Calculated properties

Formula & Case & Theory & Remark & Impurity segregation energy at its preferred segregation site, relative to its preferred site in bulk molybdenum (negative if bound) [eV] \\
\hline
Cl-doped Σ3 (110) twist grain boundary of bcc Mo & 1.19 solute atoms per nm² & DFT-r2SCAN & this method missed its lab check & -0.61 \\